First-principles data

crystal  theory  remark  result  experimental value
N-terminated TaN(10−12) (tungsten carbide structure)/Mo(110) interface  r²SCAN+rVV10  -  work of separation (WoS) 3.71 J m-2; work of adhesion W_ad (at most 2γ_metal) 3.71 J m-2; wetting angle 84.2 deg; equilibrium interface separation d_eq 1.37 angstrom  -
InSb(110) [F-43m]/CdTe(110) [F-43m]  r²SCAN+rVV10 with HSE06 band edges  -  valence band step from CdTe to InSb 0.735 eV; conduction band step from CdTe to InSb -0.339 eV  the interface of InSb with CdTe: valence band offset = 0.87 eV (InSb's edge is the higher)
WSe2 on MoTeS  r²SCAN+rVV10 with HSE06 band edges  this method failed a lab check: barrier for holes  valence band step from WSe2 to MoTeS -0.946 eV  -
NiTe2(0001) [P-3m1] contact on BaTiO3(100) [P4mm]  r²SCAN+rVV10 with HSE06 band edges  this method failed a lab check: a barrier's change between two metals on one substrate  electron injection barrier 0.743 eV; hole injection barrier 2.54 eV  -